First-principles data

Formula & Symmetry & Method & Result & measured \\
\hline
L11 CuPt & R-3m & DFT (PBE) & lattice constant a 2.736 Å; lattice constant c 13.00 Å; density 15.29 g/cm³; mean distance to the nearest neighbour 2.681 Å; shortest distance from Pt to its first shell of neighbours 2.681 Å; longest distance from Pt to its first shell of neighbours 2.736 Å & a = 2.7, c = 12.9 Å (L1_1 (rhombohedral, ordered)); CuPt (hongshiite, R-3m): density = 15.63 g/cm³ \\
CdCaSi2O6 & C2/c & PBE0 & calculated smallest direct gap 6.407 eV & - \\